Computed values

## hydroxylated α-cristobalite SiO<sub>2</sub>(101) with 4.9 single silanols per nm², reaction O-Ni(C5H5)* + H2S → O-Ni(SH)* + CpH (co-reactant's ligand exchange; following O-H* + NiCp2 → O-Ni(C5H5)* + CpH; the grafted Ni is bonded to one O of the surface), surface supercell of 1.63 nm²
HSE06-D3(BJ)//r2SCAN+rVV10 results
remark: not checked against measurements; its electronic state is in doubt
adsorption energy before reaction (negative if bound): -0.39 eV